DFT (r2SCAN) gives Al3CuSc2YGe2 in No. 38 an optical absorption per unit volume of a small spherical particle in water between 400 and 700 nm of 13 μm²/μm³ and an optical absorption per unit volume of a small spherical particle in water between 700 and 1350 nm of 3.9 μm²/μm³.
r²SCAN+rVV10 predicts that SnTl2TeSe in No. 11 has an optical absorption per unit volume of a small spherical particle in water between 400 and 700 nm of 7.1 μm²/μm³ and an optical absorption per unit volume of a small spherical particle in water between 700 and 1350 nm of 0.98 μm²/μm³.
DFT (r2SCAN) gives Pd3Ru3Nb2 in No. 47 an optical absorption per unit volume of a small spherical particle in water between 400 and 700 nm of 7.2 μm²/μm³ and an optical absorption per unit volume of a small spherical particle in water between 700 and 1350 nm of 2.7 μm²/μm³.
DFT (r2SCAN) predicts that GaCo4Zr in No. 216 has an optical absorption per unit volume of a small spherical particle in water between 400 and 700 nm of 12 μm²/μm³ and an optical absorption per unit volume of a small spherical particle in water between 700 and 1350 nm of 3.3 μm²/μm³.
DFT (r2SCAN) predicts that InRuCe in No. 12 has an optical absorption per unit volume of a small spherical particle in water between 400 and 700 nm of 15 μm²/μm³ and an optical absorption per unit volume of a small spherical particle in water between 700 and 1350 nm of 5.3 μm²/μm³.
DFT (r2SCAN) gives PtCoHfMg in No. 216 an optical absorption per unit volume of a small spherical particle in water between 400 and 700 nm of 15 μm²/μm³ and an optical absorption per unit volume of a small spherical particle in water between 700 and 1350 nm of 6.5 μm²/μm³.
DFT (r2SCAN) gives Sn2In3Ag in No. 65 an optical absorption per unit volume of a small spherical particle in water between 400 and 700 nm of 4.2 μm²/μm³ and an optical absorption per unit volume of a small spherical particle in water between 700 and 1350 nm of 1.3 μm²/μm³.
DFT (r2SCAN) predicts that CuPd6W in No. 123 has an optical absorption per unit volume of a small spherical particle in water between 400 and 700 nm of 9.2 μm²/μm³ and an optical absorption per unit volume of a small spherical particle in water between 700 and 1350 nm of 2.4 μm²/μm³.